r2SCAN+rVV10 predicts that LaO(ClO2) (Pcca) has a calculated bandgap energy of 3.03 eV. r2SCAN+rVV10 predicts that silver(I) iodide (AgI) (P6<sub>3</sub>/mmc) has a theoretical density of 6.94 g cm⁻³, a decomposition energy (negative if stable) of 16 meV atom⁻¹ and an E<sub>coh</sub> of 2.56 eV atom⁻¹. Experiment gives AgI (phase not stated) a density of 5.68 g/cm³ (298 K) and a cohesive energy of 2.3 eV per atom. r2SCAN gives Li2HgSn (F-43m) an average volume per atom of 19.3 Å3/atom. r2SCAN predicts that LaAlSn (I4<sub>1</sub>md) has an average volume per atom of 27.0 Å3/atom. r2SCAN gives LiMoIr<sub>6</sub> (P4/mmm) a magnetization M of 0.00 μ_B/atom. r2SCAN predicts that Rb<sub>2</sub>SrHfO<sub>4</sub> (Pc) has an electronic contribution to the dielectric constant of 2.71, a min ω<sub>opt</sub>(Γ) of 50 1/cm and a frequency of the highest optical mode at the Γ point (LO–TO splitting included) of 733 1/cm. r2SCAN gives Ba3Sr2Ge3 (Fmm2) a magnetization M of 0.00 μ_B/atom. r2SCAN predicts that lithium carbide (Li<sub>2</sub>C<sub>2</sub>) (Immm) has a calculated lowest direct bandgap of 3.98 eV. r2SCAN predicts that CaSnP<sub>2</sub>Se<sub>6</sub> (Pc) has a formation enthalpy of -0.67 eV atom⁻¹. HSE06 predicts that CuMgAlSe<sub>3</sub> (Cm) has a calculated bandgap energy of 1.87 eV. phonons alone in r2SCAN, at 300 K gives V<sub>2</sub>ZnC (R-3m) a r2SCAN electron mean free path at 300 K of 5.5 nm. r2SCAN gives Pb<sub>2</sub>YSbO<sub>6</sub> (C2/c) (temperature: 300) a highest principal lattice thermal conductivity (LTC) at 300 K from an r2SCAN phonon BTE calculation of 1.55 W/m·K, a lattice thermal conductivity along the least conductive direction at 300 K (BTE, r2SCAN) of 1.28 W/m·K, a ratio of maximum to minimum directional lattice thermal conductivity at 300 K from the Boltzmann transport equation with the r2SCAN functional of 1.21, an average LTC at 300 K excluding isotope scattering, from r2SCAN Boltzmann transport calculations of 1.41 W/m·K, a mode-averaged phonon linewidth normalized by frequency at 300 K with the r2SCAN meta-GGA of 5.2 % and a wave-like tunneling fraction of the lattice thermal conductivity at 300 K calculated with r2SCAN of 34 %. r2SCAN+rVV10 gives K<sub>4</sub>Cu<sub>12</sub>Se<sub>11</sub> (I-42m) a frequency of the lowest-lying optical mode of 37 1/cm, a maximum zone-center phonon frequency without the nonanalytic correction of 289 1/cm and a vibrational frequency of potassium moving in phase with its own copies of 74 1/cm. r2SCAN predicts that LiSc<sub>2</sub>BeC<sub>4</sub> (Immm) has a theoretical density of 3.05 g cm⁻³, a decomposition energy (negative if stable) of 214 meV atom⁻¹, an E<sub>coh</sub> of 5.68 eV atom⁻¹ and a density of states at the Fermi energy of 0.28 per eV per atom. r2SCAN+U+rVV10, averaged at 300 K predicts that thallium niobate (TlNbO<sub>3</sub>) (R-3) has an average hole effective mass of 0.75 m_e. r2SCAN gives Li5OsIrSi3 (#160) an average volume per atom of 13.9 Å3/atom.